PBEsol gives a (0001)-oriented surface of A-type lutetium(III) oxide (17.3 Å thick) (remark: doubtful: it includes the strain energy of another functional's geometry) a surface energy of 0.92 J/m².

PBE predicts that a (001)-oriented surface of B11 CuTi (5.9 Å thick) has a surface energy of 2.68 J/m².

r2SCAN predicts that a (110)-oriented surface of HfO6SiSr2 in Fm-3m (5.5 Å thick) has a surface energy of 2.41 J/m².

LDA gives a (10-10)-oriented surface of InN2Sc in R-3m (3.8 Å thick) (remark: doubtful: it includes the strain energy of another functional's geometry) a surface energy of 2.04 J/m².